PBEsol gives HgTl2SnI4 [C2/m, monoclinic] a bulk modulus K of 17 GPa.
rVV10 predicts that ordered HfSe1.5S0.5 [P-3m1, trigonal] has a bulk modulus K of 36 GPa.
HSE06 gives Hf4Al [I4/m, tetragonal] a bulk modulus K of 106 GPa.
PBEsol predicts that RuAl7 [Cmmm] has a bulk modulus K of 116 GPa.